{"compound": "MgCo4Zn3", "space_group": "P4/mmm", "method": "optB86b-vdW", "volume per atom [Å³/atom]": 12}
{"compound": "SnPTe₃", "space_group": "No. 2", "method": "PET-OMAD-S (machine-learned potential)", "ΔEf [eV/atom]": 0.0}
{"compound": "ordered Ta₀.₅Nb₀.₅Co₃", "space_group": "No. 25", "method": "OFR2", "remark": "doubtful: it includes the strain energy of another functional's geometry", "ΔEf [eV/atom]": -0.1}
{"compound": "I₂Br", "space_group": "No. 5", "system": "+1% strain applied along the [100] axis", "method": "r²SCAN+D3(BJ)", "volume per atom [Å³/atom]": 41}
{"compound": "La4ScSbSe2", "space_group": "P2/m", "method": "GGA-PBEsol", "volumetric mass density [g/cc]": 6.170, "mean distance to the closest neighbouring atom [Å]": 3.036, "cell length a [Å]": 6.741, "b [Å]": 4.249, "unit cell dimension c [Å]": 8.726, "angle β between the conventional lattice vectors a and c [°]": 108.6}
{"compound": "monoclinic RbCN", "space_group": "No. 9", "system": "P = 0.5 GPa", "method": "GGA-PBEsol", "bulk modulus B0 [GPa]": 16}
{"compound": "C28H16N2", "space_group": "C2/c", "method": "rVV10", "remark": "doubtful: the cell isn't fully relaxed", "electron effective mass m* [mₑ]": 3.79}
{"compound": "PbInN", "space_group": "P4/nmm", "method": "r²SCAN+rVV10", "volume per atom [Å³/atom]": 20}
{"compound": "vanadium nickel arsenide VNi₅As", "space_group": "No. 123", "method": "r²SCAN", "ΔEf [eV/atom]": -0.2}
{"compound": "Sc₃Li₄ intermetallic", "space_group": "No. 139", "method": "MS-PBEl", "DOS near EF (about ±0.2 eV) [states/eV per atom]": 1.009}
{"compound": "SnCdSTe", "space_group": "No. 119", "method": "optB86b-vdW", "computed electronic band gap [eV]": 0.0}
{"compound": "CrBrI₂", "space_group": "No. 63", "method": "rVV10", "remark": "not the ground state", "magnetic moment per atom [μ_B/atom]": 0.8}
{"compound": "ZrCdMg2", "space_group": "P4/mmm", "method": "GGA-PBEsol", "remark": "doubtful: differences from other cells or methods may come from unequal k-meshes, smearings or other settings", "bulk modulus B0 [GPa]": 68}
{"compound": "Ag2ScAlO4", "space_group": "R-3m", "method": "MS-B86bl", "remark": "doubtful: it includes the strain energy of another functional's geometry", "ΔEf [eV/atom]": -2.0}
{"compound": "yttrium ruthenium lead germanide Y₃RuPb₃Ge₂", "space_group": "No. 189", "method": "optB88-vdW", "ΔEf [eV/atom]": -0.4}
{"compound": "RuIr₂Co₂ intermetallic", "space_group": "No. 164", "system": "parallel spins", "method": "LDA", "magnetic moment per atom [μ_B/atom]": 0.7}